First-principles data

formula & system & theory & remark & total reaction energy of the layer divided by its number of molecules [eV] & reaction energy of putting back the most weakly held molecule [eV] \\
\hline
amorphous HfO$_{2}$ with 6.7×10¹⁴ OH/cm² & full inhibitor layer of pentanenitrile (bound by BuCN + H* → C5H10N*), 3.3 molecules per nm² in a 1.19 nm² surface cell & r2SCAN+rVV10 & this method missed its lab check on layers' densities and losses; one patch of a glass that a learned potential made; this layer may not form & -1.41 & -1.31 \\